Calculated properties

clean NiSi(010) surface (indexed in Pnma with b as the shortest axis), surface Si atom (bonded to 4 Ni and Si, and to F of the adsorbate; level with the adsorbate-free surface's top heavy atom) beside intact adsorbed WF6, at a coverage of 0.89/nm²
functional: r²SCAN on r²SCAN+rVV10 geometries
remark: the thin slab distorts; the surface is metastable, as it has a lower form; partly dissociated, with a bond stretched by over 18%; at best metastable, as a reacted form is lower
Si Bader charge (ground state): 0.91 e
final-state Bader charge of Si, including the core-hole charge: 0.25 e

gaseous Zr(SH)3, name: tris(sulfanyl)zirconium
functional: ωB97X-D3(BJ)
minimum center–ligand bond length r(Zr–S): 2.401 Å
max. central atom-ligand distance d(Zr-S): 2.421 Å
smallest S–Zr–S bond angle: 119 deg
largest sulfur–zirconium–sulfur bond angle: 121 deg

elementary step Ta(NH)Cl2(ad) → TaCl2(ad) + NH(ad) on ε-TaN(10-11) terminated by N atoms
functional: rev-vdW-DF2
remark: the saddle has no imaginary mode on a rigid slab; the barrier may be far too high, as the path may not begin at the reactant's lowest pose
length of the breaking Ta-N bond in the transition state: 3.09 Å
net Bader charge of the adsorbate at the transition state: -0.61 e
E_ZPE(TS) − E_ZPE(IS): -0.01 eV

low quartz (SiO2), defect pair of an interstitial H atom and the O self-interstitial, charge 0, spin 1/2, about C1 symmetry, nucleus: H with 1 O at 0.98 Å, part of the defect, 0.98 Å from the atom with the most spin
functional: PBEsol on HSE06 geometries
isotropic ¹H HFCC a_iso: -39.4 MHz
axial component b of the ¹H hyperfine tensor (with A∥ = a + 2b): 31.0 MHz
N↑ − N↓ in the atom's Voronoi cell: 0.015 electrons